Calculated properties

RuLa₃ in Pnma, no. 62; r2SCAN; relative increase in electrical resistivity with temperature at 300 K: 0.34 % per K; volume resistivity at 77 K: 90 μΩ cm; 8 nm wire resistivity at 300 K along the best of three axes: 390 μΩ cm; current-weighted electron mean free path at 300 K: 0.95 nm; τ_Drude (300 K): 3.9 fs; electronic thermal conductivity κe at 300 K estimated using the Wiedemann-Franz law: 1.9 W/m-K